NbF2Cl + Cl⁻ channel of DEA to gaseous NbF2Cl2 | B2GP-PLYP-D3(BJ)//ωB97X-D3(BJ) (remark: not checked against measurements) | thermochemical threshold at 0 K 0.60 eV
CF3C(O)2CHC(CF3)O adsorbed on Ir(211) | RPBE//rev-vdW-DF2 (remark: the same calculation in rev-vdW-DF2 missed its lab check) | formation energy relative to H2O(g), CH4(g), HF(g) and H2(g) 12.00 eV
rock-salt MgO, vacancy on the Mg sublattice adjacent to Na incorporated on the Mg sublattice (V_{Mg}–Na_{Mg}), lowest formation energy configuration for each q | DD-r²SCAN (remark: not checked against measurements) | ΔV_rel (q = -1, EF = EV) 8.0 Å³ | relaxation volume at charge -1, Fermi level at the bottom of the conduction band -2.4 Å³
amorphous SiO2 with 4.1 OH per nm², reaction [C4H9O3P]H* + Hf(NEtMe)4 → [C4H9O3P]Hf(NEtMe)3* + HNEtMe (Hf(NEtMe)4 = tetrakis(ethylmethylamido)hafnium) at a full inhibitor layer of butylphosphonic acid (bound by BuPO3H2 + OH* → PC4H10O3* + H2O; 3.4 per nm²), 1.45 nm² cell, gas at 10 Pa | transition-state theory on rev-vdW-DF2//r²SCAN+rVV10 (remark: not checked against measurements; a chelated product may be lower; from a constrained structure, not a true saddle; one patch of a glass that a learned potential made; the slab has a lower form; the top may be a constrained point on the way into the layer; with estimated vibrations) | log10 of the net rate per site in s⁻¹ at 150 °C, ignoring competing reactions -9.8 | log10 of the net rate per site in s⁻¹ at 250 °C, ignoring competing reactions -9.4 | log10 of the net rate per site in s⁻¹ at 350 °C, ignoring competing reactions -9.0
the gas-phase reaction CrBr4 → CrBr3 + Br | r²SCAN-D4//PBE0-D3(BJ) | bond dissociation enthalpy at 298 K 233.9 kJ/mol
wurtzite Al0.67Sc0.33N with O on 12.5% of the anion sites and compensating vacancies on 4.17% of the cation sites, stress-free, one quasi-random Al30Sc16N42O6 cell, single domain | DFT (PBEsol) (remark: not checked against measurements) | elastic stiffness coefficient c11 (Voigt notation) 265 GPa | elastic stiffness coefficient c12 (Voigt notation) 137 GPa | elastic stiffness coefficient c13 (Voigt notation) 116 GPa | elastic stiffness coefficient c33 (Voigt notation) 167 GPa | elastic stiffness coefficient c44 (Voigt notation) 90 GPa
ordered In0.75Al0.25As [P-43m], Ta interstitial (Ta_{i}), alloy with an ordered atomic arrangement | DD-RSH-CAM (remark: a lower state may be missing; spin-orbit coupling matters here, and is left out; less sure for a partly filled d or f shell; this method missed its lab check) | (+4/+3) charge transition level above the VBM 0.34 eV | (+4/+3) charge transition level below the CBM 0.81 eV
(2×1)-reconstructed Si(100) surface with each dimer capped by one NH2 and one H and all NH2 on the same side of the row, band of the bend of SiH bonded to three Si (2 modes per cell) at the reacting site after the step N-H* + SiMe3(NMe2) → N-SiMe3* + HNMe2, supercell cross-section 1.2 nm² | r²SCAN+rVV10 (remark: the product may have lower forms) | harmonic frequency ω of the band's lowest-frequency mode 601 cm-1 | position of the band's highest-lying mode in the harmonic approximation 620 cm-1
low-density non-crystalline InGaZnO4 (mass density 5.53 g/cm³), Zn atom (neighbours O at 1.91, 1.97, 1.97 and 2.07 Å; nearest metal In at 2.93 Å; 2.52 Å from the defect) at interstitial H (charge +1; as a hydroxyl; nearest metals Zn at 2.5 Å, Ga at 2.7 Å, In at 2.8 Å, Zn at 2.9 Å and Zn at 3.0 Å) | LAK ΔSCF on r²SCAN geometries (remark: not checked against measurements; a learned potential made the glass; without the cell's charged background, about 0.2 eV higher per unit of positive charge) | XPS chemical shift ΔEb of the Zn 2p level relative to its mean in the defect-free film 0.40 eV
an O vacancy in amorphous Ga-Zn oxide (Ga:Zn = 1:1), 162-atom sample no. 2, Fermi level at the conduction band minimum, against ½O2 | HISS (remark: a learned potential made the glass; not checked against measurements) | site-minimum formation energy, charge +2 3.57 eV | site-minimum formation energy, charge 0 3.52 eV
aqueous cleavage of the Si-O bond of Si(CH2Cl)(OH)2-OSiH3 (a cluster model of a low-k film or a silane's monolayer) by OH⁻, 1 M etchant, 3 more waters treated explicitly, associative channel | r²SCAN-D4/SMD//B3LYP-D4 (remark: this method missed its lab check) | Gibbs free energy of association of the separated reactants into the reactant complex at 25 °C -18.5 kJ/mol | Gibbs free energy difference ΔG at 25 °C of transition state 1 (Si-O formation accompanied by H transfer) with respect to the sum of the isolated reactants 36.6 kJ/mol | ΔG of the adduct intermediate with respect to the separate reactants at 25 °C 5.8 kJ/mol | ΔG(isolated reactants → transition state 2) for cleavage of the Si–O bond at 25 °C 27.5 kJ/mol | ΔG of the product complex vs. separated reactants (25 °C) -25.4 kJ/mol
BH3 on hydroxylated monoclinic HfO2(-111) with 2.3 terminal and 2.3 bridging OH per nm², molecular adsorbate, areal density 0.76 nm⁻² | HSE06-D3//r²SCAN+rVV10 (remark: not checked against measurements; counts from the monomer, though the vapour can be largely dimers) | adsorption energy, negative when adsorption is favourable -2.11 eV
bare Cu(110), reaction Hf(NMe2)4 → C8H23HfN4* + H* (by C-H scission; Hf(NMe2)4 = tetrakis(dimethylamido)hafnium) at a full inhibitor layer of butanethiol (bound by BuSH → C4H9S* + ½ H2; 5.6 per nm²), 1.08 nm² cell | r²SCAN+rVV10 (remark: not checked against measurements; a surface atom is drawn up, over an unknown barrier; from a constrained structure, not a true saddle; the inhibitors move aside, over an unknown barrier) | saddle-point energy relative to the isolated reactants 2.86 eV | activation energy Ea referenced to the adsorbed state 3.40 eV
clean molybdenum (110) surface, reaction Mo(PhEt)2 → Mo(PhEt)* + PhEt* (Mo(PhEt)2 = bis(ethylbenzene)molybdenum), simulation cell cross-section 1.12 nm² | r²SCAN+rVV10 (remark: not checked against measurements; a structure isn't fully relaxed) | reaction energy with the products still adsorbed, referenced to the separated reactants -5.14 eV
gas-phase dissociative attachment (e + TiF(OH)3 → OH⁻ + TiF(OH)2) | PBE0-D3(BJ)//ωB97X-D3(BJ) (remark: not checked against measurements) | thermochemical threshold at 0 K 2.83 eV
amorphous In-Ga-Zn oxide (In:Ga:Zn = 1:2:1), O atom (bonded to 1 In and 2 Ga; 3.09 Å from the defect) at an O vacancy (charge +2; the missing O was bonded to 1 In and 2 Ga; nearest metals Ga at 2.0 Å, In at 2.4 Å, Ga at 2.6 Å, Zn at 2.6 Å and In at 3.2 Å) | HSE06 on r²SCAN geometries (remark: such values missed their lab check; a learned potential made the glass; includes a lasting rearrangement of the glass) | ¹⁷O quadrupolar coupling constant C_Q 4.75 MHz